DFT results

At the r2SCAN+rVV10 level, an inhibitor layer of tris(dimethylamino)(methyl)silane (bound by SiMe(NMe2)3 → SiC7H20N3* + ½ H2) on clean (100)-oriented TiN surface (surface cell area 1.78 nm², 0.6 molecules nm⁻²) (remark: its electronic state is in doubt; this layer may not form) shows a mean C–Ti bond distance between adsorbate and surface of 2.21 Å, a mean N–Ti bond distance between adsorbate and surface of 2.44 Å, a mean Bader charge summed over the atoms of a molecule's largest adsorbed fragment of -0.61 e and a change in the surface-normal dipole moment per cell compared with the uninhibited surface, positive if its positive end is on the vacuum side of 0.37 e Å.